At the ωB97M-V//ωB97X-D3(BJ) level, the unimolecular gas-phase decomposition of the rearranged CFBrI2 monocation to CBrI2 + F⁺ (remark: not checked against measurements) shows a dissociation energy D_0 of 12.47 eV.